HfO$_{2}$($\bar{1}$11) (monoclinic, hydroxylated, 2.3 terminal OH nm⁻² + 2.3 bridging OH nm⁻²), surface Hf atom (bonded to 6 O, and to O of the adsorbate; 1.6 Å below the adsorbate-free surface's top heavy atom) beside the adsorbed product of the step O-H* + Hf(MeCp)2Me(OMe) → O-Hf(MeCp)Me(OMe)* + MeCpH, surface coverage 0.76 nm⁻²; PBEsol ΔSCF on r2SCAN+rVV10 geometries (remark: its lab check passed, but had no case like this; its calibration, in a metal, may not carry over; the product may have lower forms; less sure for a transition metal in a compound); Hf 4f7/2 binding energy (referenced to the vacuum level of the adsorbate-free surface, calibrated to one measured line): 21.11 eV
gas-phase protolysis Rh(C2H4)2Cp + N2H4 → Rh(NH2NH)(C2H4)2 + CpH; ωB97X-D3(BJ); Δ‡S at 298 K and 1 bar (singlet PES, referenced to separated reactants): -182.3 J/(mol K); zero-point energy of the singlet transition state relative to the separated reactants: -8.4 kJ/mol
wz-AlN:Mg,Ti with 25% Mg and 25% Ti as percentages of all cation sites, fully relaxed, single Al$_{24}$Mg$_{12}$Ti$_{12}$N$_{48}$ SQS, single domain; HSE06 (remark: not checked against measurements); C$_{11}$: 304 GPa; C$_{12}$: 137 GPa; C$_{13}$: 123 GPa; C$_{33}$: 214 GPa; C$_{44}$: 98 GPa
c-[C(CH)CCCCHCH]* + O* → c-[C(C)CCCCHCH]* + OH* on Ru(10$\bar{1}$5); RPBE//rev-vdW-DF2 (remark: not checked against measurements); Δ$_{r}$E for separately adsorbed species: 0.44 eV